Simulation summary

[DFT (r2SCAN)] CaLaPdSn2 [C2/m]: theoretical energy gap = 0.00 eV
[DFT (r2SCAN)] Ti5NbPt6 [Cmmm]: theoretical energy gap = 0.00 eV
[hybrid DFT (HSE06)] C11H11FN2OS [P-1]: theoretical energy gap = 4.13 eV
[DFT (r2SCAN)] LiPdH [P4/mmm]: theoretical energy gap = 0.00 eV
[r2SCAN+rVV10] Li3CeSc2Te6 [C2/m]: theoretical energy gap = 0.54 eV
[hybrid DFT (HSE06)] CsCrW2O8 [P-3m1]: theoretical energy gap = 4.68 eV
[hybrid DFT (HSE06)] Rb2NaCo(CN)6 [P2_1/c]: theoretical energy gap = 6.87 eV
[hybrid DFT (HSE06)] Ca4SbNSe [Cmcm]: theoretical energy gap = 1.56 eV
[DFT (r2SCAN)] ZrNb2 [I4/mmm]: theoretical energy gap = 0.00 eV
[DFT (r2SCAN)] Ba4Ag6F19 [I23]: theoretical energy gap = 0.00 eV
[hybrid DFT (HSE06)] Ca2PtInO6 [P2_1/c]: theoretical energy gap = 0.31 eV
[DFT (r2SCAN)] ZrTa2AlC2 [P6_3/mmc]: theoretical energy gap = 0.00 eV
[DFT (r2SCAN)] NbMnSn4 [P6222]: theoretical energy gap = 0.00 eV
[hybrid DFT (HSE06)] CsCl4F [C2/m]: theoretical energy gap = 3.81 eV
[hybrid DFT (HSE06)] Gd2CrN2H2 [I4/mmm]: theoretical energy gap = 0.00 eV
[hybrid DFT (HSE06)] NaFeVTe3 [P2_1/m]: theoretical energy gap = 0.00 eV
[hybrid DFT (HSE06)] Ag2IF·H2O [P2_1]: theoretical energy gap = 2.24 eV
[hybrid DFT (HSE06)] silver(I) tellurite (Ag2TeO3) [C2/m]: theoretical energy gap = 3.12 eV
[hybrid DFT (HSE06)] Pa2OsSi2 [Immm]: theoretical energy gap = 0.00 eV
[hybrid DFT (HSE06)] Na2CuMnO4 [P2/m]: theoretical energy gap = 1.94 eV
[hybrid DFT (HSE06)] TaCu3Po2Se2 [Cmm2]: theoretical energy gap = 1.51 eV
[DFT (r2SCAN)] La2Al3Si2 [C2/m]: theoretical energy gap = 0.00 eV
[DFT (r2SCAN)] HoReB4 [Pbam] (remark: 4f levels left out): theoretical energy gap = 0.00 eV
[GW (G0W0@r2SCAN)] SrP3 [C2/m]: theoretical energy gap = 1.15 eV